HSE06-D3(BJ) on r2SCAN+rVV10 geometries run on parallel-aligned MoSe2 bilayer with the top layer shifted halfway from AbA BcB to AbA CaC stacking, at +2% biaxial strain, sites lettered from the bottom, anions in capitals (remark: not checked against measurements; sensitive to the layer spacing, which this method didn't relax) finished: energy relative to AbA BcB stacking = 31.49 meV per unit cell
DFT (LDA) run on a parallel bilayer of WS2 in AbA AbA stacking, sites lettered from the bottom, anions in capitals (remark: not checked against measurements) finished: energy relative to AbA BcB stacking = 63.58 meV per unit cell, interlayer spacing between the facing atomic planes = 3.674 Å
r2SCAN+rVV10 run on a parallel bilayer of H-MoTe2 with its upper layer shifted 5/12 of the cell's long diagonal from AbA AbA stacking, at -2% biaxial strain, sites lettered from the bottom, anions in capitals, AbA BcB is at 1/3 (remark: not checked against measurements) finished: energy relative to AbA BcB stacking = 9.35 meV per unit cell, interlayer spacing between the facing atomic planes = 3.686 Å, electrostatic potential step (vacuum above minus below) = -27.1 mV
DFT (LDA) run on parallel-aligned MoS2 bilayer with the top layer shifted halfway from AbA BcB to AbA CaC stacking, at -1% biaxial strain, sites lettered from the bottom, anions in capitals (remark: not checked against measurements) finished: energy relative to AbA BcB stacking = 18.63 meV per unit cell, interlayer spacing between the facing atomic planes = 3.060 Å
r2SCAN+rVV10 run on bilayer of MoSSe (S-Mo-Se from the bottom) on MoSSe (Se-Mo-S from the bottom) midway between AbA BcB and AbA CaC stacking, sites lettered from the bottom, anions in capitals (remark: not checked against measurements) finished: energy relative to AbA BcB stacking = 15.84 meV per unit cell, interlayer spacing between the facing atomic planes = 3.171 Å
HSE06-D3(BJ) on r2SCAN+rVV10 geometries run on bilayer of WSSe (S-W-Se from the bottom) on MoSe2 in AbA AbA stacking, sites lettered from the bottom, anions in capitals, strained to a common lattice (remark: not checked against measurements; sensitive to the layer spacing, which this method didn't relax) finished: energy relative to AbA BcB stacking = 137.59 meV per unit cell
rev-vdW-DF2 run on parallel-aligned WSe2 bilayer with the top layer shifted halfway from AbA BcB to AbA CaC stacking, at +1% biaxial strain, sites lettered from the bottom, anions in capitals (remark: not checked against measurements; sensitive to the choice of valence shells) finished: energy relative to AbA BcB stacking = 17.15 meV per unit cell, interlayer spacing between the facing atomic planes = 3.287 Å
rev-vdW-DF2 run on bilayer of WSSe (Se-W-S from the bottom) on WSe2 in AbA AbA stacking, sites lettered from the bottom, anions in capitals, strained to a common lattice (remark: not checked against measurements; sensitive to the choice of valence shells) finished: energy relative to AbA BcB stacking = 68.88 meV per unit cell, interlayer spacing between the facing atomic planes = 3.800 Å
optB86b-vdW run on bilayer of MoSSe (S-Mo-Se from the bottom) on MoSe2 in AbA AbA stacking, sites lettered from the bottom, anions in capitals, strained to a common lattice (remark: not checked against measurements; sensitive to the choice of valence shells) finished: energy relative to AbA BcB stacking = 78.92 meV per unit cell, interlayer spacing between the facing atomic planes = 3.701 Å
optB86b-vdW run on bilayer of H-MoSTe (S-Mo-Te from the bottom) on WSe2 in AbA AbA stacking, sites lettered from the bottom, anions in capitals, strained to a common lattice (remark: not checked against measurements; sensitive to the choice of valence shells) finished: energy relative to AbA BcB stacking = 84.57 meV per unit cell, interlayer spacing between the facing atomic planes = 3.684 Å
RPA@PBEsol on r2SCAN+rVV10 geometries run on bilayer of H-WSTe (Te-W-S from the bottom) on WSe2 midway between AbA BcB and AbA CaC stacking, sites lettered from the bottom, anions in capitals, strained to a common lattice (remark: not checked against measurements; sensitive to the layer spacing, which this method didn't relax) finished: energy relative to AbA BcB stacking = 9.07 meV per unit cell
HSE06-D3(BJ) on r2SCAN+rVV10 geometries run on bilayer of WSSe (S-W-Se from the bottom) on MoSSe (Se-Mo-S from the bottom) midway between AbA BcB and AbA CaC stacking, sites lettered from the bottom, anions in capitals, strained to a common lattice (remark: not checked against measurements; sensitive to the layer spacing, which this method didn't relax) finished: energy relative to AbA BcB stacking = 24.66 meV per unit cell
r2SCAN+rVV10 run on a parallel bilayer of WS2 on MoS2 with its upper layer shifted 5/12 of the cell's long diagonal from AbA AbA stacking, sites lettered from the bottom, anions in capitals, strained to a common lattice, AbA BcB is at 1/3 (remark: not checked against measurements) finished: energy relative to AbA BcB stacking = 7.90 meV per unit cell, interlayer spacing between the facing atomic planes = 3.184 Å, electrostatic potential step (vacuum above minus below) = -5.0 mV